## In₄P₂BiSb (P4̄m2)
r2SCAN+rVV10 results
calculated band gap: 0.00 eV

## gallium vanadate (C2/m)
HSE06 hybrid DFT results
calculated smallest direct gap: 3.839 eV

## MgPb₂S₃ (Immm)
r2SCAN meta-GGA results
electron effective mass: 0.27 electron masses

## cubic double perovskite strontium aluminum niobate, (110) biaxial strain, ε = +0.5%
HSE06 hybrid DFT results
calculated smallest direct gap: 4.467 eV

## CaLa₂AgAl₃Ge₂ (Amm2)
r2SCAN meta-GGA results
density of states within about 0.2 eV of the Fermi level: 0.435 states/eV per atom

## Sn₂SiC (P3m1)
DFT-LDA results
lowest optical phonon at the zone centre (negative if imaginary): 61.45 cm⁻¹

## Hg₂SiS₄ (I4̄2m)
RPA@r2SCAN results
formation energy: -0.52 eV per atom

## InSbSeTe2 (C2/m), +3% uniaxial strain along [010], other dimensions held
r2SCAN+D3(BJ) results
lowest optical phonon at the zone centre (negative if imaginary): 36.73 cm⁻¹